Simulation summary

revPBE run on GaSb (110), slab thickness = 8.8 Å finished: CBM depth below vacuum = 3.68 eV [lab value: electron affinity 4.06 eV (single crystal, (110) face, photoelectric threshold minus gap)]
optB88-vdW run on MoGeSi in Cmmm, (100) surface, 4.6 Å film (remark: doubtful: it includes the strain energy of another functional's geometry) finished: surface energy γ = 1.87 J/m²
MACE-MPA-0 (machine-learned potential) run on Na10In2Se7S in Pm finished: speed of sound (shear waves, polycrystal) = 1.704 km s⁻¹, elastic Debye temperature θD = 189.6 K
DFT-PBEsol run on tetragonal AgCu (110) in P4/nmm, slab thickness = 5.9 Å (remark: doubtful: the k-mesh, or the interpolation on it, may be too coarse) finished: average DOS within approximately ±0.2 eV of the Fermi level = 0.407 states/eV per atom
GW (G0W0 from PBE) run on HfGeZrTiO8 in Pm finished: calculated VBM–CBM gap = 3.56 eV
PBE+D3(BJ) run on monoclinic TaSnSe2S2 in Pm, two-dimensional structure, 1-layer finished: average nearest-neighbor distance = 2.533 Å, thickness d from the bottommost to the topmost atom = 3.024 Å, unit-cell parameter a = 3.603 Å, length of lattice vector b = 6.652 Å
PET-OMat-S (machine-learned potential) run on Li4Ga4Si3Ge in P-43m finished: shear modulus (VRH average) = 44.70 GPa, VRH-averaged elastic modulus E = 108.7 GPa, frequency of the highest optical mode at Γ in the computed cell = 342.3 cm^-1, E_mix (ref. LiGaSi and LiGaGe, both F-43m) = 1.717 meV atom⁻¹, Poisson's ratio (Hill) = 0.216, isotropic aggregate VP = 5.747 km s⁻¹
revPBE run on rhombohedral TiIrO3 in R3c finished: average DOS within approximately ±0.4 eV of the Fermi level = 0.577 states/eV per atom, spin polarization P close to the Fermi level = 56.58 %, highest spin magnetic moment among all atomic sites = 0.557 μ_B
hybrid DFT (HSE06) run on W4TeSe7, two-dimensional structure (remark: doubtful: it includes the strain energy of another functional's geometry) finished: alloy formation energy referenced to the corresponding WTe2 and WSe2 sheets = -3.157 meV atom⁻¹
DFT-PBEsol run on YTaO4 in I-4m2, (100) surface, 4.0 Å film (remark: doubtful: it includes the strain energy of another functional's geometry) finished: surface energy γ = 0.64 J/m²
DFT-PBE run on zinc blende BP (110), slab thickness = 4.8 Å finished: vacuum work function = 5.85 eV
DFT-PBEsol run on trigonal Cu3Sn2Bi in P-3m1 finished: K0 = 81 GPa
DFT (r2SCAN) run on WTi3C4 in R-3m finished: unit-cell parameter a = 3.060 Å, c = 30.09 Å
DFT-PBE run on orthorhombic VTaO4 (010) in Cmmm, slab thickness = 6.7 Å finished: magnetization M = 0.33 Bohr magnetons per atom
PET-OMat-S (machine-learned potential) run on orthorhombic Ta2WMo2 (010) in Fmmm, slab thickness = 6.8 Å finished: surface energy γ = 2.71 J/m²
DFT-PBEsol run on Hf2Ti3CN4 in R3m, S substituting for N (site 1 of 4), 25% S finished: unit-cell parameter a = 3.133 Å, c = 40.05 Å, average bond length at the dopant site (6 nearest neighbors) = 2.580 Å, volume change per atom = 10.43 %
SevenNet-l3i5 (machine-learned potential) run on PtNi5 in C2/m, (100) surface, 6.1 Å film finished: surface energy γ = 2.24 J/m²
PW91 run on beta-Si3N4 (0001) in P63/m, slab thickness = 7.3 Å finished: CBM depth below vacuum = 3.93 eV [lab value: Si3N4 (amorphous): electron affinity 2.1 eV]
DFT (LDA) run on FeSe, (10-10) film, about 10 Å thick, with S for the outermost Se finished: calculated VBM–CBM gap = 0.00 eV
rev-vdW-DF2 run on monoclinic InGa5Te6 in Cm, two-dimensional structure, 1-layer finished: cleaving energy = 0.27 J/m²
DFT (r2SCAN) run on tetragonal Mn3O4 in I41/amd (remark: not the ground state) finished: unit-cell parameter a = 5.799 Å, c = 9.420 Å [lab value: a = 5.75, c = 9.42 Å (tetragonal)]
DFT-PBE run on orthorhombic NiSi (001) in Pnma, slab thickness = 11.0 Å (remark: doubtful: it includes the strain energy of another functional's geometry) finished: surface energy γ = 1.91 J/m²
DFT (LDA) run on trigonal In2GaS4 in P3m1 finished: average DOS within approximately ±0.4 eV of the Fermi level = 0.354 states/eV per atom
DFT (r2SCAN) run on tetragonal In2TeSe (110) in P4/mmm, slab thickness = 15.3 Å finished: surface energy γ = 0.23 J/m²
PBE+D3 run on orthorhombic Na3Ag2Cl5 in Immm finished: calculated largest energy gap near the Fermi level = 2.166 eV, calculated energy gap between occupied and unoccupied states = 2.166 eV
r2SCANh run on trigonal Sn2S3Se in P3m1 finished: calculated largest energy gap near the Fermi level = 1.404 eV, calculated energy gap between occupied and unoccupied states = 1.404 eV
PBE+rVV10L run on orthorhombic ZrTiSi2 (010) in Pmn21, slab thickness = 20.1 Å (remark: doubtful: it includes the strain energy of another functional's geometry) finished: surface energy γ = 2.73 J/m²
DFT-PBE run on Cd5HgS6 in Cm, (010) surface, 18.9 Å film finished: CBM depth below vacuum = 4.79 eV
PBE+rVV10L run on trigonal ScSbGe2Se5 in P3m1 (remark: doubtful: the cell and its end members may not have kept one structure) finished: E_mix (ref. Sc2Ge2Se5 and Sb2Ge2Se5, both P-3m1) = -5.364 meV atom⁻¹
DFT-PBE run on Na2ReI6, two-dimensional structure finished: ionisation energy = 6.04 eV
DFT (LDA) run on monoclinic Sn2Ge2SeTe3 in Pm, two-dimensional structure, 1-layer (remark: doubtful) finished: CBM depth below vacuum = 3.86 eV
DFT (LDA) run on α-Pt2Si (100), slab thickness = 3.9 Å (remark: doubtful) finished: average DOS within approximately ±0.2 eV of the Fermi level = 0.425 states/eV per atom